First-principles data

| Formula | Symmetry | Case | Theory | Result | observed |
|---|---|---|---|---|---|
| NaNiO2 | Cmcm | spins alternating (001) planes | GGA-PBEsol | density 4.798 g/cm³; mean distance to the nearest neighbour 2.007 Å | NaNiO2 (monoclinic low-temperature form, C2/m): density = 4.72 g/cm³ |
| Pb5Si3C4 | Pm, no. 6 | - | GGA-PBE | density of states within about 0.4 eV of the Fermi level 0.293 states/eV per atom | - |
| Sc4YN5 | R-3m | - | MACE-MPA-0 (machine-learned potential) | formation energy -1.88 eV per atom | - |
| defect chalcopyrite MnGa2S4 | - | spins alternating (110) planes | GGA-PBEsol | density 3.614 g/cm³; mean distance to the nearest neighbour 2.314 Å | MnGa2S4 (α, C2/c): density = 3.6 g/cm³ (X-ray density) |